orthorhombic antipolar ZrO2 (space group No. 61, Pbca) containing calcium on 6.25% of its cation sites and charge-balancing oxygen vacancies on 3.12% of its O sites, film constrained in plane to the (001) net of the polar phase, biaxially strained by +2%, own lowest-energy orientation, alloy modeled by one Zr30Ca2O62 SQS
functional: r2SCAN+rVV10
unit-cell volume per cation site: 34.46 Å^3
mean in-plane stress (tensile positive): 4.2 GPa